DFT results

Ag3Pd6Mn in P21/m
functional: r²SCAN
DOS(EF): 0.39 per eV per atom

hcp magnesium
functional: r²SCAN
DOS(EF): 0.37 per eV per atom

PbAu5K3 in Imma
functional: r²SCAN
DOS(EF): 0.20 per eV per atom

SnGeAsP in P3m1
functional: r2SCAN+rVV10
DOS(EF): 0.028 per eV per atom

Sn2InPd9 in P4/mmm
functional: r²SCAN
DOS(EF): 0.56 per eV per atom

AlZnCoZr in F-43m
functional: r²SCAN
DOS(EF): 0.19 per eV per atom

Ga3In3Mg in R-3
functional: r²SCAN
DOS(EF): 0.38 per eV per atom

AlNi2Mg2 in C2/c
functional: r²SCAN
DOS(EF): 0.33 per eV per atom

Zn4La3Ge4 in Immm
functional: r²SCAN
DOS(EF): 0.33 per eV per atom

BiGeTe3 in C2/m
functional: r2SCAN+rVV10
DOS(EF): 0.052 per eV per atom

AlCuZr4 in I422
functional: r²SCAN
DOS(EF): 0.68 per eV per atom

BaIr2P2 in C2/c
functional: r²SCAN
DOS(EF): 0.26 per eV per atom

Nb6CoAs2 in P-62m
functional: r²SCAN
DOS(EF): 0.83 per eV per atom

AlV4C3 MAX phase
functional: r²SCAN
DOS(EF): 0.39 per eV per atom

ZrNp2K3S6 in C2/m
functional: r2SCAN+rVV10
DOS(EF): 0.30 per eV per atom

IrTi6As2 in P-62m
functional: r²SCAN
DOS(EF): 0.67 per eV per atom

CuMgGd in P-62m
functional: r²SCAN
DOS(EF): 0.75 per eV per atom

Ir2Rh3Sr2B4 in Fmmm
functional: r²SCAN
DOS(EF): 0.34 per eV per atom

Y3Cu2Ge4 in C2/m
functional: r²SCAN
DOS(EF): 0.38 per eV per atom

CaMg4Zn2 in R-3m
functional: r²SCAN
DOS(EF): 0.47 per eV per atom

Zr2AgSe4 in Fd-3m
functional: r2SCAN+rVV10
DOS(EF): 0.56 per eV per atom

Al3Cu2MnTi3 in P-62m
functional: r²SCAN
DOS(EF): 0.64 per eV per atom

Al2Pt9Nb in P4/mmm
functional: r²SCAN
DOS(EF): 0.40 per eV per atom

Al2BaGe2 in I4/mmm
functional: r²SCAN
DOS(EF): 0.24 per eV per atom

Ir2RhV in Ama2
functional: r²SCAN
DOS(EF): 0.41 per eV per atom

Sc6MgNi5 in Cmmm
functional: r²SCAN
DOS(EF): 0.66 per eV per atom

Rh6Sn4B in P63/mmc
functional: r²SCAN
DOS(EF): 0.22 per eV per atom

Zn3PdHf4 in P4/mmm
functional: r²SCAN
DOS(EF): 0.51 per eV per atom

Sc6AsO12 in R-3
functional: r²SCAN
DOS(EF): 0.40 per eV per atom

SnGa2Mg2 in P4/mbm
functional: r²SCAN
DOS(EF): 0.35 per eV per atom

Pd12Al3Bi in P4/mmm
functional: r²SCAN
DOS(EF): 0.61 per eV per atom

PtTiP in P-62m
functional: r²SCAN
DOS(EF): 0.66 per eV per atom